First-principles data

Compound; Space group; System; Functional; Result
FeRhIr6; P4/mmm; 193Ir Mössbauer spectrum; r²SCAN; average isomer shift relative to Ir metal 0.30 mm/s
monoclinic Tl3VBr7; C2; -; r²SCAN+U+rVV10; "ρλ product along the least favorable axis 700 ×10⁻¹⁶ Ω m²; spin polarization P of the electric current -16 %"